Simulation summary

[MACE-MPA-0 (machine-learned potential)] CaO3 (calcium oxide) [Aea2] (remark: without LO-TO splitting): highest zone-center phonon frequency = 869 cm-1
[DFT-PBEsol] VRb2F2Br4 [I4/mmm] (remark: without LO-TO splitting): highest zone-center phonon frequency = 672 cm-1
[PET-OMAD-S (machine-learned potential)] Ba2AgIn2 [C2/m] (remark: without LO-TO splitting): highest zone-center phonon frequency = 143 cm-1
[PET-MAD-S 1.6 (machine-learned potential)] intermetallic VMo [Pm-3m] (remark: without LO-TO splitting): highest zone-center phonon frequency = 263 cm-1
[DFT-PBEsol] HgCd4SeTe4 [Cm] (remark: doubtful: it relaxed to a cell whose proportions differ from the given one's by over 8%; without LO-TO splitting): highest zone-center phonon frequency = 179 cm-1
[DFT-PBEsol] CaPd4Ge2 (calcium palladium germanide) [P4_2/mnm] (remark: without LO-TO splitting): highest zone-center phonon frequency = 235 cm-1
[DFT-PBEsol] KNaCu2Te2 (potassium sodium copper telluride) [P-3m1] (remark: without LO-TO splitting): highest zone-center phonon frequency = 193 cm-1
[DFT-PBEsol] La2Pd6B (lanthanum palladium boride) [P-3m1] (remark: without LO-TO splitting): highest zone-center phonon frequency = 525 cm-1
[DFT-PBEsol] Hf4AuSnN2 (hafnium gold tin nitride) [P-6m2] (remark: without LO-TO splitting): highest zone-center phonon frequency = 520 cm-1
[MACE-MPA-0 (machine-learned potential)] InAuAs2 (indium gold arsenide) [C2/m] (remark: without LO-TO splitting): highest zone-center phonon frequency = 203 cm-1
[DFT (LDA)] intermetallic BaCu2In [P6_3/mmc] (remark: without LO-TO splitting): highest zone-center phonon frequency = 216 cm-1
[DFT-PBEsol] intermetallic AgCu3Au4Sn4 [C2/m] (remark: without LO-TO splitting): highest zone-center phonon frequency = 192 cm-1
[PET-OMAD-S (machine-learned potential)] W6Ag [R-3] (remark: without LO-TO splitting): highest zone-center phonon frequency = 197 cm-1
[DFT-PBEsol] HfV3In2C2 (hafnium vanadium indium carbide) [P3m1] (remark: without LO-TO splitting): highest zone-center phonon frequency = 680 cm-1
[PET-OMat-S (machine-learned potential)] Sc2CuGa2 [C2/m] (remark: without LO-TO splitting): highest zone-center phonon frequency = 247 cm-1
[DFT-PBEsol] Sc2ZnN (scandium zinc nitride) [Cmcm] (remark: without LO-TO splitting): highest zone-center phonon frequency = 480 cm-1